Calculated properties

Crystal & Space group & Method & Result \\
\hline
KGa3Te8Cl12 & R32 & HSE06 hybrid DFT & computed energy band gap 2.06 eV \\
Mo$_{5}$O$_{14}$Cl$_{2}$ & Cm & r²SCAN+rVV10 & compression modulus 40 GPa \\
Ni$_{3}$Si$_{4}$O$_{10}$(O$_{2}$)$_{2}$ & P$\bar{1}$ & r²SCAN+U & largest local moment 1.65 Bohr magnetons; magnetization 0.00 T; energy by which FM order is favored over the best competing order -11.3 meV per magnetic atom \\
CoVWN$_{4}$ & P1 & r2SCAN meta-GGA & theoretical density 5.94 g/cc; formation energy with respect to competing phases 243 meV per atom; cohesive energy 5.57 eV/atom; electronic density of states at the Fermi level N(E$_{F}$) 0.36 per eV per atom \\